| formula | theory | remark | activation barrier from the adsorbed reactant [eV] |
|---|---|---|---|
| elementary step CH3NH* + * → CH3N* + H* on Ru(0001) | rev-vdW-DF2 | this method missed its lab check | 0.61 |